| formula | symmetry | case | method | remark | result |
|---|---|---|---|---|---|
| intermediate in the aqueous cleavage of the Si-Si bond of SiH2F-SiH3 (a cluster model of silicon) by HF with H3O⁺ | - | 3 further explicit waters, etchant at 1 mol/L, its parts already together, associative path; at this point: adduct | ωB97M-V/SMD//B3LYP-D4 | - | Si-Si Wiberg bond order (bond to the leaving group) 0.96; intrinsic atomic orbital charge on the central Si 0.92 e; intrinsic atomic orbital charge on the leaving Si 0.33 e |
| insertion channel of the gas-phase SiCl2 + CuI reaction leading to Cu(SiCl2I) | - | - | PBE0-D3(BJ)//ωB97X-D3(BJ) | the same calculation in ωB97M-V missed its lab check on transition metals' reaction enthalpies | reaction enthalpy at 298 K -140.3 kJ/mol |
| initially bare Pd(111), after adsorbing 11.4 Br per nm² | - | removal of one surface atom as Pd(g), 0.79 nm² cell | rev-vdW-DF2//r2SCAN+rVV10 | not checked against measurements; a rebuilt layer, which a real surface needn't reach; an upper bound; its electronic state is in doubt; r2SCAN+rVV10's magnetism here may be an artefact | removal energy (at the easiest site found, with any ligands taken from the surface) 4.14 eV |
| rhodium (Rh) | Fm-3m | interstitial N paired with Ti substituting for Rh, periodic simulation cell of 108 sites | RPBE on rescaled r2SCAN geometries | not checked against measurements; the interaction reaches far, so further shells and periodic images may matter | binding energy (of the most stable configuration found, positive if they attract) 0.355 eV |
| wurtzite aluminum nitride | P6_3mc | hafnium atom occupying an aluminum lattice site, charge 0, spin 1/2, about Cs symmetry, nucleus: Al with 4 N at 1.87 to 1.90 Å, 5.27 Å from the atom with the most spin | PBEsol on HSE06 geometries | the isotropic part lacks core polarization | isotropic ²⁷Al hyperfine coupling a 23.4 MHz; axial ²⁷Al hyperfine coupling b (A∥ = a + 2b) 0.77 MHz |
| magnesium aluminate spinel | - | barium atom occupying an aluminum lattice site | DFT (r2SCAN) | - | unpaired electrons (charge 0) 1; unpaired electrons (charge -1) 0.0 |
| gas-phase protolysis Ir(CH2CHCHCH2)Cp + HI → Ir(CH2CHCHCH2)I + CpH | - | - | PW6B95-D3(BJ)//ωB97X-D3(BJ) | the same calculation in ωB97M-V missed its lab check on transition metals' reaction enthalpies | reaction enthalpy at 298 K 84.1 kJ/mol |
| an extra Ag atom in amorphous AlN | - | mean over cells' lowest sites | HSE06 on r2SCAN geometries | not checked against measurements; a learned potential made the glass | transition level above valence band (+1/-1) 2.44 eV |